Computed values

Within DFT (PBEsol), V substituting for Ti (site 1 of 2) in HfTi5Nb2N8 in I4/mmm (1 in 10) is found to have a lattice constant a of 6.066 Å, a lattice constant c of 8.579 Å, a mean distance from the doped site to its 6 nearest neighbours of 2.140 Å and a change in volume per atom of -0.468 %.

An Al(Zn) center (site 4 of 4) in monoclinic HgZn2Te3 in Pm, No. 6 (1 in 8) was studied in DFT (r2SCAN), where its lattice constant a equals 7.755 Å, its lattice constant b equals 4.433 Å, its lattice constant c equals 10.90 Å, its mean distance from the doped site to its 4 nearest neighbours equals 2.695 Å and its change in volume per atom equals 1.627 %.

Within DFT (r2SCAN), orthorhombic YRu2CP in Cmcm, No. 63 is found to have a lattice constant a of 3.773 Å, a lattice constant b of 10.97 Å, a lattice constant c of 7.032 Å, a density of 7.620 g/cm³, a mean distance to the nearest neighbour of 2.120 Å and a mean distance from C to its 2 nearest neighbours of 1.854 Å.

Within DFT (r2SCAN), tetragonal BaCa3Pd in I4mm, No. 107 is found to have a lattice constant a of 5.805 Å and a lattice constant c of 11.83 Å.

A Mn(Ir) center in tetragonal IrNi6Cu in P4/mmm, No. 123 (1 in 4) was studied in DFT (r2SCAN), where its lattice constant a equals 3.559 Å, its lattice constant c equals 7.035 Å, its mean distance from the doped site to its 12 nearest neighbours equals 2.519 Å and its change in volume per atom equals -0.398 %.

Within DFT (r2SCAN), tetragonal Ti2Pt2Pd in P4/mbm, No. 127 is found to have a lattice constant a of 7.351 Å, a lattice constant c of 2.957 Å, a density of 12.31 g/cm³, a mean distance to the nearest neighbour of 2.609 Å and a shortest distance between two atoms of 2.545 Å.

Within DFT (r2SCAN), an O(N) center in ε-nickel nitride (1 in 6) is found to have a lattice constant a of 4.591 Å, a lattice constant c of 4.244 Å, a mean distance from the doped site to its 6 nearest neighbours of 1.934 Å and a change in volume per atom of 0.889 %.

Within DFT (r2SCAN), a Pd(Mg) center in rhombohedral MgCN2 (magnesium cyanamide) in R-3m, No. 166 (1 in 16) is found to have a lattice constant a of 3.261 Å, a lattice constant c of 14.15 Å, a mean distance from the doped site to its 6 nearest neighbours of 2.276 Å and a change in volume per atom of 0.535 %.

Within DFT (r2SCAN), a Si(Al) center (site 2 of 7) in rhombohedral Al7P3As4 in R3m, No. 160 (1 in 21) is found to have a lattice constant a of 3.953 Å, a lattice constant c of 67.57 Å, a mean distance from the doped site to its 4 nearest neighbours of 2.359 Å and a change in volume per atom of -0.398 %.

monoclinic Ba8Sr4O11N in C2, No. 5 was studied in DFT (PBEsol), where its lattice constant a equals 10.62 Å, its lattice constant b equals 7.664 Å and its lattice constant c equals 12.65 Å.

Within DFT (r2SCAN), rutile hafnium oxide is found to have a lattice constant a of 4.816 Å, a lattice constant c of 3.206 Å, a density of 9.398 g/cm³, a mean distance to the nearest neighbour of 2.078 Å and a mean distance from Hf to its 6 nearest neighbours of 2.080 Å. In experiments on HfO2 (phase not stated), the density is 10.2 g/cm³.

Within DFT (r2SCAN), Pd substituting for Mg in MgGeP2 in I-42d (1 in 8) is found to have a lattice constant a of 5.791 Å, a lattice constant c of 10.31 Å, a mean distance from the doped site to its 4 nearest neighbours of 2.372 Å and a change in volume per atom of -1.729 %.